First-principles data

amorphous oxide of In and Zn in the atomic ratio 1:2, O atom (neighbours Zn at 1.91 Å (which has 4 O), Zn at 1.98 Å (5 O), In at 2.07 Å (6 O), Zn at 2.12 Å (5 O)), defect-free quenched configuration #2, spectral broadening 1 eV, measured ZnO peak used as the energy calibration standard | r²SCAN with a full core hole (remark: such values missed their lab check; a learned potential made the glass) | leading-edge position of the O K-edge XAS at σ_abs = 0.25 Mb: 532.12 eV | absorption-weighted mean photon energy ⟨E⟩ at the O K edge from 528 to 548 eV: 538.66 eV | X-ray absorption peak energy Ep (O K edge, 1st of 2 peaks): 533.8 eV | photon energy of O K-edge absorption peak 2 of 2: 537.3 eV
a-InGaZnO₄ model prepared by cooling at 270 K/ps, mean spectrum of 8 random O atoms, defect-free quenched configuration #6, spectral broadening 1 eV, measured ZnO peak used as the energy calibration standard | r²SCAN with half a core hole (remark: such values missed their lab check; a learned potential made the glass) | leading-edge position of the O K-edge XAS at σ_abs = 0.25 Mb: 532.03 eV | absorption-weighted mean photon energy ⟨E⟩ at the O K edge from 528 to 548 eV: 538.84 eV | X-ray absorption peak energy Ep (O K edge, 1st of 2 peaks): 534.6 eV | photon energy of O K-edge absorption peak 2 of 2: 538.2 eV